PtTl6I4 in Im-3m, cubic; r2SCAN+rVV10; density 7.25 g/cm³; cohesive energy 2.79 eV/atom
ReTe2 in P-1; r2SCAN+rVV10; density 9.47 g/cm³; cohesive energy 4.44 eV/atom; vs lab value: ReTe2 (orthorhombic, Pbca): density = 9.712 g/cm³ (X-ray density)
AuMn2 in I4/mmm, tetragonal, transition: Néel; PBE force theorem; Curie-Weiss temperature by the force theorem -1157 K; magnon bandwidth by the force theorem 238 meV; magnon speed by the force theorem 64.6 km/s
ThBi2SbO4F5 in P21/m, monoclinic; r²SCAN; magnetic moment 0.00 μB per atom